At the rev-vdW-DF2 level, monoclinic ZrTaAlC (Cm, #8) (remark: doubtful: it includes the strain energy of another functional's geometry) shows an enthalpy of mixing ΔH_mix from the R3m end members Zr₂AlC and Ta₂AlC of -1.783 meV per atom.